DFT results

We ran HSE06 hybrid DFT on Nb on Pd's site in free-standing monolayer PdSe2 (pentagonal) (remark: such sites, shapes and spins missed their lab check) and found that its spin magnetic moment per supercell, charge state +1 is 0.0 μB, its shortest Nb–Se bond length, charge state +1 is 2.30 Å, its QB(Nb) at q = +1 is 1.66 e, its spin magnetic moment per supercell, charge state 0 is 1 μB, its shortest Nb–Se bond length, charge state 0 is 2.35 Å and its QB(Nb) at q = 0 is 1.56 e.